Computed values

| compound | space group | case | theory | remark | γ_surf [J/m2] |
|---|---|---|---|---|---|
| (001)-oriented N3ScW surface | P2_1/m | 7.5 Å film | MS2 | doubtful: it includes the strain energy of another functional's geometry | 1.07 |
| (11-20)-oriented CuNiSiSr surface | R3m | 10.1 Å film | SevenNet-0 (machine-learned potential) | - | 0.87 |
| Lu2Zr2O7 | C2/m | (110) surface, 10.9 Å film | hybrid DFT (HSE06) | - | 1.20 |
| Mn (manganese) | P6_3/mmc | (0001) surface plane, 9.9 Å film | PET-MAD-S 1.6 (machine-learned potential) | - | 3.11 |
| Zr2V3Ru | P63/mmc | (10-10) surface, 4.5 Å film | hybrid DFT (HSE06) | doubtful: it includes the strain energy of another functional's geometry | 2.32 |
| (001)-oriented CuNi4Se8 surface | F-43m | 9.9 Å film | SevenNet-0 (machine-learned potential) | - | 0.19 |
| Sc6NiZn5 | Cmmm | (010) surface, 6.9 Å film | DFT (r2SCAN) | - | 1.49 |
| (010)-oriented AgW7 surface | Cmmm | 6.6 Å film | MACE-MPA-0 (machine-learned potential) | - | 2.70 |